Within r2SCAN+rVV10, trigonal Cd2 F6 Hg1 (P-3m1) is found to have an energy separation between the highest and second-highest valence bands at the VBM k-point of 0.00 eV, a smallest vertical gap to the next band up among states near the conduction band edge of 2.48 eV, a minimum VB1–VB2 splitting over states near the VBM of 0.00 eV, an abs(E_c↑ − E_c↓) of 0.00 eV and a magnitude of the exchange splitting of the valence band edge of 0.00 eV. triclinic Cl1 F5 Na1 Sb1 (P1) was studied in r2SCAN+rVV10, where its energy separation between the highest and second-highest valence bands at the VBM k-point equals 0.21 eV, its smallest vertical gap to the next band up among states near the conduction band edge equals 4.26 eV and its minimum VB1–VB2 splitting over states near the VBM equals 0.06 eV.